Calculated properties

MoSi2-type TaNi$_2$, +2.25% biaxial strain in the (100) plane, other dimensions held | DFT-PBE | density of states within about 0.2 eV of the Fermi energy: 0.471 states/eV per atom | ⟨v$_F$⟩: 3.940 10⁵ m/s | ΔE vs. the undeformed cell: 17.84 meV atom⁻¹ | avg. in-plane stress (+ = tension): 9.300 GPa
orthorhombic TiPdSi$_2$ (Pmc2$_1$) | LDA (VWN) | density of states within about 0.2 eV of the Fermi energy: 0.440 states/eV per atom
rutile WO$_2$ (P4$_2$/mnm) | DFT-PBE | density of states within about 0.2 eV of the Fermi energy: 0.305 states/eV per atom
tetragonal Ca$_2$PdO$_2$Cl$_2$ (I4/mmm) | MS2 (remark: doubtful) | density of states within about 0.2 eV of the Fermi energy: 0.141 states/eV per atom